{"formula": "a-AsTe (atomic ratio As:Te = 50:50)", "xc": "r2SCAN+rVV10", "remark": "a learned potential made the glass", "volumetric mass density [g/cm^3]": 5.35}